Computed values

At the optB88-vdW level, an isolated sheet of rhombohedral Sc2SeTe2 [R-3m] (thickness 1 layer) shows an electron affinity of 5.05 eV.